Compound; Case; Theory; Remark; Cl kinetic energy perpendicular to the surface at 111.29 fs [eV]
clean Al(110) + 1.1 Cl/nm²; recoil ejection of Cl from the surface, outermost Cl atom with 1 Cl-Al bond to the surface, 4.867 eV recoil along the outward surface normal, 0.90 nm² cell, 0 K, single trajectory; r2SCAN molecular dynamics; the fragment may still share charge with the slab where its flight was stopped; 0.78